- the reaction Rh(C2H4)2(acac)* → Rh(C2H4)2* + acac* on Rh(211) precovered with 1.7 acac per nm², 1.78 nm² cell, acac: acetylacetonate: r2SCAN+rVV10//rev-vdW-DF2 (remark: the same calculation in rev-vdW-DF2 missed its lab check on clean surfaces' barriers; a lower path may have been missed; DFT didn't follow the whole path; the slab's lower magnetic state isn't used) transition-state energy relative to the adsorbed reactant 0.69 eV
- the reaction H2O* → OH* + H* on Ir(111) precovered with 1.9 (Cp) per nm², 1.61 nm² cell: optB88-vdW//rev-vdW-DF2 (remark: the same calculation in rev-vdW-DF2 missed its lab check on clean surfaces' barriers; the layer rearranges into a lower form than its reference; the layer has a lower arrangement that the search missed; counts from the reactant's rearranged layer; the top may be too high, as its layer is in a higher form than the reactant's) transition-state energy relative to the adsorbed reactant 0.76 eV
- breakup of surface-bound HCOOH into adsorbed HCO and OH fragments on the (101̄5) face of ruthenium already carrying 8.9 CO per square nanometer, lateral cell area: 1.35 nm²: r2SCAN+rVV10//rev-vdW-DF2 (remark: the same calculation in rev-vdW-DF2 missed its lab check on clean surfaces' barriers; the layer rearranges into a higher form than its reference, and a lower one may exist; the barrier may be too high, as the path starts above the reactants' lowest state; the search may have missed a lower arrangement of the layer) transition-state energy relative to the adsorbed reactant 1.05 eV, activation energy of the reverse reaction from the separately adsorbed products 1.55 eV
- Me-amd* → CH₃NC(CH₃)NCH₂* + H* on the (110) surface of RuAl, Al/Ru-terminated, Me-amd: N,N'-dimethylacetamidinate: optB88-vdW//rev-vdW-DF2 (remark: the same calculation in rev-vdW-DF2 missed its lab check) transition-state energy relative to the adsorbed reactant 0.58 eV
- the reaction Hf(HBr)(NH2)Br3* → Hf(NH2)Br3* + HBr* on Hf/N-terminated HfN(100): RPBE//rev-vdW-DF2 (remark: freeing the products takes more than this barrier; a reactant or product has no intact minimum; the top lies below the separated reactants or products) transition-state energy relative to the adsorbed reactant -0.01 eV
- SiH₂SiH₂(ads) → 2 SiH₂(ads) on Mo₃Si(110) (Si-terminated) with a preadsorbed O coverage of 5.9 nm⁻², lateral cell area: 1.35 nm²: rev-vdW-DF2 (remark: this method missed its lab check on clean surfaces' barriers; an adsorbate has partly split; the saddle has no imaginary mode on a rigid slab; the layer rearranges into a higher form than its reference, and a lower one may exist) transition-state energy relative to the adsorbed reactant 0.34 eV
- the reaction Mo((CH3)3CN)2(N(CH3)2)2* → Mo(CH3C(CH2)(CH3)N)((CH3)3CN)(N(CH3)2)2* + H* on Mo(321) precovered with 7.8 O per nm², 1.67 nm² cell: r2SCAN+rVV10//rev-vdW-DF2 (remark: the same calculation in rev-vdW-DF2 missed its lab check on clean surfaces' barriers; the layer rearranges into a higher form than its reference, and a lower one may exist; it may split as it lands) transition-state energy relative to the adsorbed reactant 0.83 eV
- surface dissociation step C₂H₆(ad) → 2 CH₃(ad) on tungsten(110): r2SCAN+rVV10//rev-vdW-DF2 (remark: the same calculation in rev-vdW-DF2 missed its lab check; only an estimate, as no saddle converged) transition-state energy relative to the adsorbed reactant 1.39 eV, transition-state energy relative to the gas-phase reactant 1.07 eV